- parallel bilayer of CdI2-type ZnCl2 sliding from AbC AbC to AbC BcA stacking, site letters run upward through the stack, cations lowercase and anions uppercase: rev-vdW-DF2 (remark: not checked against measurements; this method probably binds layers somewhat too strongly) E_b in AbC AbC stacking 13.12 meV Å⁻², sliding barrier out of AbC AbC stacking 10.02 meV per unit cell, sliding barrier per unit area out of AbC AbC stacking 0.918 meV Å⁻², interlayer sliding barrier out of the AbC BcA stacking 8.88 meV per unit cell
- bilayer of GaSe-type GaInS2 (S-In-Ga-S from the bottom) on HfSe2 sliding from AbC AbbA to AbC BccB stacking, stacking written from the bottom layer up, anion sites capitalized, lattice mismatch fully accommodated by strain: rev-vdW-DF2 (remark: not checked against measurements; sensitive to the choice of valence shells) interlayer binding energy (in AbC AbbA stacking) 18.00 meV/Å², sliding barrier out of AbC AbbA stacking 23.38 meV per unit cell, activation energy for interlayer sliding per unit area from AbC AbbA stacking 1.936 meV Å⁻², sliding barrier height leaving AbC BccB stacking 7.35 meV per unit cell, peak interlayer shear stress (out of AbC AbbA stacking) 403 MPa